Simulation summary

crystal  system  functional  remark  result
P42/nmc tetragonal HfO2, Sc on 6.25% of cation sites, compensating O vacancies on 1.56% of O sites  clamped to the polar phase's (111) plane at -3% biaxial strain, in its own lowest orientation, one quasi-random Hf30Sc2O63 cell  r²SCAN+rVV10  the tetragonal cell is distorted, and is tetragonal only on average  mean BEC of Sc 3.93 e; mean BEC of Hf 5.04 e; mean BEC of O -2.53 e
Sc-doped polar orthorhombic Hf0.5Zr0.5O2 (Pca2₁) with Sc on 6.25% of cation sites and charge-compensating vacancies on 1.56% of O sites  (111) film at +2% biaxial strain, one quasi-random Hf15Zr15Sc2O63 cell  r²SCAN+rVV10  -  mean BEC of Sc 3.92 e; mean BEC of Hf 5.21 e; mean BEC of Zr 5.30 e; mean BEC of O -2.63 e
monoclinic (P21/c) ZrO2 with Sc on 6.25% of the cation sites and compensating vacancies on 1.56% of the O sites  clamped to the polar phase's (001) plane at -2% biaxial strain, in its own lowest orientation, one quasi-random Zr30Sc2O63 cell  r²SCAN+rVV10  -  mean BEC of Sc 3.92 e; mean BEC of Zr 5.28 e; mean BEC of O -2.64 e